Within transition-state theory on rev-vdW-DF2//r2SCAN+rVV10 (no better than guessing on published processes), the initial uptake of SiH3Cl with no inhibitor on pristine p(2×2) Ge(100) with tilted dimers versus an amorphous SiO<sub>2</sub> surface with a coverage of 4.1 OH per nm² (gas-phase precursor at a pressure of 10 Pa) (remark: this method missed its lab check on sticking probabilities; first steps on ideal surfaces, not a film's selectivity; one patch of a glass that a learned potential made; the limits are for a further step that takes 1 s or no time; the slab has a lower form; this approach missed its lab check on selectivity) is found to have a lower bound on log10 of the uptake rate on bare germanium relative to SiO<sub>2</sub> at 400 °C of 1.7, a lower bound on log10 of the uptake rate on bare germanium relative to SiO<sub>2</sub> at 500 °C of 0.1, a lower bound on log10 of the uptake rate on bare germanium relative to SiO<sub>2</sub> at 600 °C of -1.2, an upper bound of log₁₀ of the uptake rate on bare germanium relative to SiO<sub>2</sub> at 400 °C of 4.5, an upper bound of log₁₀ of the uptake rate on bare germanium relative to SiO<sub>2</sub> at 500 °C of 3.9 and an upper bound of log₁₀ of the uptake rate on bare germanium relative to SiO<sub>2</sub> at 600 °C of 3.5.